DFT results

Crystal; Space group; Case; Method; Result; experiment
SnSi2Ge3; P3m1, #156; Sn-site Mg (site 1 of 2), 1 in 8; PBEsol; computed gap between filled and empty levels 0.000 eV; -
Ga2Al3P5; Cm; (010) surface, 3.9 Å film; LDA; electron affinity 4.0 eV; -
ZrNiP2; P4/nmm, #129; (100)-oriented surface, 7.2 Å film; LDA; density of states within about 0.2 eV of the Fermi level 0.665 states/eV per atom; -
Pt2Mo-type VNi2; Immm; Pt substituting for Ni, 25% Pt; LDA; density of states within about 0.4 eV of the Fermi level 0.795 states/eV per atom; -
bcc Mo; -; (001)-oriented surface, 15.8 Å film; r²SCAN; work function 3.8 eV; work function = 4.4 eV (single crystal, (001) face)
Ni4PdIrZr2Si8; Pm, #6; -; PBEsol; formation energy -0.6 eV/atom; -
NiRb2Te2; Immm, #71; (010)-oriented surface, 16.3 Å film; PET-MAD-S 1.6 (machine-learned potential); surface energy 0.4 J/m2; -
LaSr; -; (11-20)-oriented slab, about 12 Å thick; revPBE; density of states within about 0.2 eV of the Fermi level 1.897 states/eV per atom; -